DFT results

r²SCAN gives ZrIn2 (Cmmm, no. 65) an avg. Bader charge (Zr) of 1.09 e and an avg. Bader charge (In) of -0.54 e.

r²SCAN predicts that Sr2CaTi3O9 (Pm, no. 6) has an avg. Bader charge (Sr) of 1.62 e, an avg. Bader charge (Ca) of 1.63 e, an avg. Bader charge (Ti) of 2.33 e and an avg. Bader charge (O) of -1.32 e.

r2SCAN+rVV10 gives K2U2ZrS6 (C2/m, no. 12) an avg. Bader charge (K) of 0.82 e, an avg. Bader charge (U) of 1.96 e, an avg. Bader charge (Zr) of 2.09 e and an avg. Bader charge (S) of -1.27 e.

r²SCAN gives Ag3Al5 (Cm, no. 8) an avg. Bader charge (Ag) of -0.63 e and an avg. Bader charge (Al) of 0.38 e.

r²SCAN predicts that Ca5AuGa2 (I4/mcm, no. 140) has an avg. Bader charge (Ca) of 1.27 e, an avg. Bader charge (Au) of -2.56 e and an avg. Bader charge (Ga) of -1.89 e.

r²SCAN predicts that NaLiCO3 (P1) has an avg. Bader charge (Na) of 0.89 e, an avg. Bader charge (Li) of 0.90 e, an avg. Bader charge (C) of 2.36 e and an avg. Bader charge (O) of -1.38 e.

r²SCAN predicts that CaMgS2 (R-3m, no. 166) has an avg. Bader charge (Ca) of 1.50 e, an avg. Bader charge (Mg) of 1.71 e and an avg. Bader charge (S) of -1.61 e.

r²SCAN gives Zr2ZnGe (P21/m) an avg. Bader charge (Zr) of 1.38 e, an avg. Bader charge (Zn) of -1.15 e and an avg. Bader charge (Ge) of -1.61 e.

r²SCAN predicts that PtTi3Se6 (R-3, no. 148) has an avg. Bader charge (Pt) of 0.05 e, an avg. Bader charge (Ti) of 1.63 e and an avg. Bader charge (Se) of -0.82 e.

r²SCAN gives Zr4W2Ga3C3 (C2/c, no. 15) an avg. Bader charge (Zr) of 1.64 e, an avg. Bader charge (W) of 0.79 e, an avg. Bader charge (Ga) of -0.80 e and an avg. Bader charge (C) of -1.92 e.

r²SCAN predicts that Ca8Pd2Zn (Cm, no. 8) has an avg. Bader charge (Ca) of 1.09 e, an avg. Bader charge (Pd) of -3.11 e and an avg. Bader charge (Zn) of -2.50 e.

r²SCAN gives Pt2AsO6 (P42/mnm, no. 136) an avg. Bader charge (Pt) of 1.64 e, an avg. Bader charge (As) of 2.55 e and an avg. Bader charge (O) of -0.97 e.

r2SCAN+U predicts that SrCa7Mn6Al2O20 (P1, no. 1) has an avg. Bader charge (Sr) of 1.61 e, an avg. Bader charge (Ca) of 1.59 e, an avg. Bader charge (Mn) of 1.76 e, an avg. Bader charge (Al) of 2.54 e and an avg. Bader charge (O) of -1.42 e.

r2SCAN+U+rVV10 predicts that Al2VCl8 (C2/c, no. 15) has an avg. Bader charge (Al) of 2.45 e, an avg. Bader charge (V) of 1.45 e and an avg. Bader charge (Cl) of -0.79 e.

r2SCAN+rVV10 gives Cs2AcNpSe4 (P2/m) an avg. Bader charge (Cs) of 0.77 e, an avg. Bader charge (Ac) of 1.99 e, an avg. Bader charge (Np) of 1.82 e and an avg. Bader charge (Se) of -1.34 e.

r2SCAN+rVV10 predicts that CuHgTeCl (Pbam, no. 55) has an avg. Bader charge (Cu) of 0.36 e, an avg. Bader charge (Hg) of 0.36 e, an avg. Bader charge (Te) of -0.07 e and an avg. Bader charge (Cl) of -0.65 e.

r²SCAN gives Gadox (Gd2O2S) an avg. Bader charge (Gd) of 2.07 e, an avg. Bader charge (O) of -1.38 e and an avg. Bader charge (S) of -1.38 e.

r²SCAN gives La6Ag5Sn (Immm, no. 71) an avg. Bader charge (La) of 1.32 e, an avg. Bader charge (Ag) of -1.27 e and an avg. Bader charge (Sn) of -1.55 e.

r²SCAN predicts that La2Ir3Si (R-3m, no. 166) has an avg. Bader charge (La) of 1.41 e, an avg. Bader charge (Ir) of -1.06 e and an avg. Bader charge (Si) of 0.35 e.

r2SCAN+U+rVV10 gives CsTl2CuCl5 (I422, no. 97) an avg. Bader charge (Cs) of 0.87 e, an avg. Bader charge (Tl) of 0.77 e, an avg. Bader charge (Cu) of 0.95 e and an avg. Bader charge (Cl) of -0.67 e.

r²SCAN predicts that Y6CoIn2 (Imm2, no. 44) has an avg. Bader charge (Y) of 1.21 e, an avg. Bader charge (Co) of -2.94 e and an avg. Bader charge (In) of -2.17 e.

r²SCAN gives CoAl4 (Cmmm, no. 65) an avg. Bader charge (Co) of -4.10 e and an avg. Bader charge (Al) of 1.02 e.

r2SCAN+rVV10 gives TlHgCl3 (Pnma, no. 62) an avg. Bader charge (Tl) of 0.77 e, an avg. Bader charge (Hg) of 0.92 e and an avg. Bader charge (Cl) of -0.57 e.

r²SCAN gives MgRhAs (P4/nmm) an avg. Bader charge (Mg) of 1.62 e, an avg. Bader charge (Rh) of -0.67 e and an avg. Bader charge (As) of -0.95 e.

r2SCAN+U+rVV10 gives K3Co2Br8 (R-3m, no. 166) an avg. Bader charge (K) of 0.88 e, an avg. Bader charge (Co) of 1.08 e and an avg. Bader charge (Br) of -0.60 e.

r2SCAN+U+rVV10 predicts that Cu(H3PO4)2(H2PO4)2 (P-1, no. 2) has an avg. Bader charge (Cu) of 1.36 e, an avg. Bader charge (H) of 0.67 e, an avg. Bader charge (P) of 3.89 e and an avg. Bader charge (O) of -1.48 e.

r2SCAN+U predicts that BaFe(PO4)(OH) (P212121, no. 19) has an avg. Bader charge (Ba) of 1.68 e, an avg. Bader charge (Fe) of 1.49 e, an avg. Bader charge (H) of 0.57 e, an avg. Bader charge (P) of 3.86 e and an avg. Bader charge (O) of -1.52 e.

r2SCAN+rVV10 predicts that C13H6Br2ClN2O3Re (P-1, no. 2) has an avg. Bader charge (Cl) of -0.67 e.

r2SCAN+rVV10 predicts that K4Os2OCl10 (I4/mmm, no. 139) has an avg. Bader charge (K) of 0.87 e, an avg. Bader charge (Os) of 1.60 e, an avg. Bader charge (O) of -0.84 e and an avg. Bader charge (Cl) of -0.58 e.

r2SCAN+rVV10 predicts that CuMnP2Se6 (C2) has an avg. Bader charge (Cu) of 0.56 e, an avg. Bader charge (Mn) of 1.17 e, an avg. Bader charge (P) of 0.41 e and an avg. Bader charge (Se) of -0.42 e.

r²SCAN predicts that LaPdGe (P-6m2, no. 187) has an avg. Bader charge (La) of 1.59 e, an avg. Bader charge (Pd) of -0.89 e and an avg. Bader charge (Ge) of -0.70 e.

r2SCAN+U predicts that Li8Ti4O11 (P1, no. 1) has an avg. Bader charge (Li) of 0.90 e, an avg. Bader charge (Ti) of 2.08 e and an avg. Bader charge (O) of -1.41 e.